Within scalar-relativistic r²SCAN, an isolated pair of neutral He and Y atoms (lowest electronic state found, the interaction energy over the bare nuclei's repulsion) (remark: not checked against measurements) is found to have a ratio of the interatomic potential to the unscreened nuclear Coulomb repulsion at 3.5 Å of 0.000145. The reaction Hf(NMe2)4 → C8H23HfN4* + H* (by C-H scission; Hf(NMe2)4 = tetrakis(dimethylamido)hafnium) at a full inhibitor layer of diethyl sulfide (bound by Et2S → C4H9S* + ½ H2; 2.7 per nm²), less one molecule per cell, on bare Cu(111) (1.48 nm² cell, gas at 10 Pa) was studied in transition-state theory on optB88-vdW//r²SCAN+rVV10 (remark: not checked against measurements; assumes that the H is carried off; with estimated vibrations), where its common logarithm of the net per-site reaction rate in s⁻¹ at 150 °C, competition from other reactions ignored equals -6.3, its common logarithm of the net per-site reaction rate in s⁻¹ at 250 °C, competition from other reactions ignored equals -6.1 and its common logarithm of the net per-site reaction rate in s⁻¹ at 350 °C, competition from other reactions ignored equals -6.0. Within r²SCAN+rVV10, one Fe atom on suspended single-layer 1T-SnS2 with a closest-spaced pair of V_S, one per face (at the saddle point for penetration through the sheet) is found to have an out-of-plane distance from the center plane of the sheet of 0.11 Å, an atoms-in-molecules (AIM) charge on Fe of 0.55 e, a site-projected moment of Fe (Hirshfeld scheme) of 3.13 Bohr magnetons, a net magnetic moment (spin) of 4 Bohr magnetons, a shortest Fe–S distance d_min of 2.14 Å and a shortest Fe–Sn distance d_min of 2.45 Å. Within r²SCAN+rVV10, the reaction H2(g) → H* + H* (dissociative adsorption) at the two atoms of one dimer (bare As and bare As) on clean GaAs(001)-c(4×4)β (the dimer is the middle one of its block, 1.28 nm² cell) (remark: other bonds change too) is found to have a ZPE correction to the reaction energy, separated reactants → product of 0.12 eV. The reaction [C4H7O]* + HfCl4 → Cl* + [C4H7O]HfCl3* at a full inhibitor layer of butanal (bound by butanal → C4H7O* + ½ H2; 5.9 per nm²), less one molecule per cell, on bare Mo(110) surface (1.54 nm² surface unit cell, gas-phase pressure of 10 Pa) was studied in transition-state theory on r²SCAN+rVV10 (remark: not checked against measurements; an inhibitor lifts off the surface, over an unknown barrier; an unconfirmed saddle; includes a rearrangement of the surface; the top may be a constrained point on the way into the layer; with estimated vibrations), where its Ea(from adsorbed state, 250 °C) in the Arrhenius rate law equals 0.64 eV, its log10 of the pre-exponential factor for the reaction from the adsorbed state in s⁻¹ at 250 °C equals 12.5, its decadic logarithm of the rate coefficient in s⁻¹ for reaction out of the adsorbed state at 250 °C equals 6.3, its common logarithm of the rate coefficient for the reverse process (per second) at 250 °C equals 4.9 and its log10(r_fwd / s⁻¹) per site at 250 °C, reverse reaction neglected equals -2.9. An O atom (bonded to 3 In; 2.55 Å from the defect) at an O vacancy holding two H (charge +2; as one H on metal and a hydroxyl; the missing O was bonded to 4 In; nearest metals In at 1.9 Å, In at 2.2 Å, In at 2.3 Å, In at 2.5 Å and In at 3.7 Å) in amorphous In2O3 was studied in LAK on r²SCAN geometries (remark: such values missed their lab check; a learned potential made the glass), where its C_Q (e²qQ/h) of ¹⁷O equals 4.33 MHz. Within CCSD(T)//PBE0-D3(BJ), the gas-phase reaction CH3C(CH2)NH2 → CH3C(CH2)NH + H is found to have a ΔrH(298 K) of 371.6 kJ mol⁻¹. Within r²SCAN+rVV10, TaCl5 on TiN(111) with the next N layer replaced by a full layer of O (coverage 1.08 × 10¹⁴ cm⁻², molecular state) (remark: an idealized termination) is found to have a net Bader charge of the adsorbate of 0.01 e and a ΔΦ of -0.20 eV. the gas-phase dissociative ionization e⁻ + AlH2(nBu) → AlH(nBu) + H⁺ + 2 e⁻ was studied in B2GP-PLYP-D3(BJ)//ωB97X-D3(BJ) (remark: not checked against measurements), where its thermochemical reaction threshold ΔE(0 K) equals 17.10 eV. a regular C-C bond with added F near the interface of SiO2 on the polar faces of 4H-SiC (model 4) (1.1 Å deep in 4H-SiC, interface 1, Si-face (0001) 4H-SiC/SiO2) was studied in HSE06 (remark: one site in one model; the passivant doesn't stay bonded at the defect; not checked against measurements), where its ΔEr for passivation at EF = (Ec + Ev)/2 of 4H-SiC (atoms exchanged with F2 molecules, negative = exothermic) equals -1.80 eV and its passivation reaction energy (negative if exothermic) from HF, releasing 1/2 H2 (Fermi level at mid-gap of 4H-SiC) equals 1.10 eV. the gas-phase dissociative ionization e⁻ + PMe2(NEt2) → PMe2 + NEt2⁺ (rearranged) + 2 e⁻ was studied in B2GP-PLYP-D3(BJ)//ωB97X-D3(BJ) (remark: not checked against measurements), where its thermochemical reaction threshold ΔE(0 K) equals 7.95 eV. Os on the Hf site in monoclinic hafnium oxide [#14] (total spin moment of 0 μB in the -2 charge state and 1 μB in the -3 charge state) was studied in HSE06 (remark: a lower electronic state was found; one charge is never the lowest (negative U); one vibration describes it poorly; such barriers missed their lab check, and real ones can be far lower), where its classical e⁻ capture barrier (CCD curve crossing, q_initial = -2) equals 1.66 eV.